Simulation summary

Task: estimate the LAK + Boltzmann transport result for Al-terminated θ-CuAl2(100) with 7.8 O atoms per nm², deposited at random and annealed (mean of 2 samples, cut with its top layer 1.09 Å above the next (Al) layer, 115 Å² surface cell) (remark: the same calculation in r2SCAN missed its lab check on pure metals; the bare face reconstructs in this cell).
Answer: surface diffuseness 1 − p (0 = fully specular) 0.806, Δρ·d per surface, thick-film limit, averaged over current directions 11.98 μΩ cm nm, excess resistivity × film thickness per surface, thick-film limit, for current flow along [001] 10.66 μΩ cm nm and excess resistivity × film thickness per surface, thick-film limit, for current flow along [010] 13.31 μΩ cm nm